Computed values

* bare alpha-Al2O3 (0001), C atom (in C2H3O2; bonded to 2 O and C) of reacted acetic acid (split into C2H3O2 (on Al) and H (on O)), 0.73 nm⁻² coverage: r²SCAN on r²SCAN+rVV10 geometries (remark: other products may be lower; less sure, as electrons probably drifted into a level that the hole pulls down) q_Bader(C) with the core hole (hole charge included) 0.48 e, adsorbate's uptake of Bader electrons in response to core ionisation (overstates the charge transfer) 0.24
* underdense amorphous InGaZnO4 of density 5.53 g/cm³, In atom (bonded to 6 O; 3.74 Å from the defect) at an O vacancy (charge +2; the missing O was bonded to 2 In and 2 Zn; nearest metals In at 2.0 Å, Zn at 2.5 Å, In at 2.6 Å, Zn at 3.1 Å and Zn at 3.3 Å): DFT (r2SCAN) (remark: such values missed their lab check, which had only other elements; a learned potential made the glass; includes a lasting rearrangement of the glass) quadrupole coupling constant C_Q of ¹¹⁵In 208 MHz, EFG asymmetry parameter η 0.39
* the aqueous reaction H2O2 + H14OSi9 (SMILES O[Si]12[SiH2][SiH]3[SiH2][SiH]([SiH2][SiH]1[SiH2]3)[SiH2]2) → H2O + H14O2Si9 (SMILES O[Si]12O[SiH]3[SiH2][SiH]([SiH2][SiH]([SiH2]3)[SiH2]1)[SiH2]2), undissociated molecules at 1 mol/L in pure water, no explicit solvent: LC-ωPBE-D3(BJ)/SMD//B3LYP-D4 (remark: checked against only a few measurements) ΔG at 25 °C -498.4 kJ mol⁻¹
* molybdenum (Im-3m, no. 229), substrate-free layer, 1.78 nm thick, parallel to the (110) plane, 8 atomic layers thick, top surface covered by an ordered nitrogen overlayer at 7.1 atoms nm⁻², T = 300 K, current ∥ [1-1-1]: RPBE on rescaled r²SCAN geometries (remark: not checked against measurements) ballistic conductance per unit width for a Fermi level shift of -0.2 eV 22.5 G₀/nm, ballistic conductance per unit width for a Fermi level shift of -0.1 eV 22.6 G₀/nm, ballistic conductance per unit width for a Fermi level shift of +0.1 eV 22.6 G₀/nm, ballistic conductance per unit width for a Fermi level shift of +0.2 eV 24.3 G₀/nm
* Hf0.5Zr0.5O2 (polar orthorhombic Pca2₁) doped with Sr on 3.12% of the cation sublattice and charge-balanced by vacancies on 1.56% of O sites, (111) film, +1% biaxial strain, Zr16Hf15SrO63 SQS cell, single domain, axis 1 = long axis, axis 3 ∥ P (fluorite reference): DFT (r2SCAN) (remark: not checked against measurements) C44 84 GPa, C55 72 GPa, C66 107 GPa
* ZnF2(110) slab, reaction Zn* + 2 F* + H(Me2amd)(g) → Zn vacancy + ZnF(Me2amd)(g) + HF(g) (Me2amd = N,N'-dimethylacetamidinate) at a top Zn atom (originally bonded to 5 F), 1.65 nm² supercell: ωB97M-V//r²SCAN+rVV10 (remark: r2SCAN+rVV10 missed its lab check on which materials etch) overall reaction energy per removed atom 3.72 eV
* Re4YSi2 (P42/mnm, no. 136), cell and coordinates from the r²SCAN meta-GGA: LAK specific Sharvin conductance, (001) plane 0.558 ×10¹⁵ S/m², specific Sharvin conductance, (100) plane 0.349 ×10¹⁵ S/m², specific Sharvin conductance, (110) plane 0.328 ×10¹⁵ S/m², specific Sharvin conductance, (101) plane 0.536 ×10¹⁵ S/m², specific Sharvin conductance, (111) plane 0.512 ×10¹⁵ S/m²
* Cl solute at the Σ7(321)[-111] STGB of fcc Rh, one impurity atom per 0.81 nm²: DFT (r2SCAN) (remark: not checked against measurements; the host has moments that may be an artifact) E_seg^FS (substitutional site in bulk Rh → as-cleaved surface site, negative = bound) -4.41 eV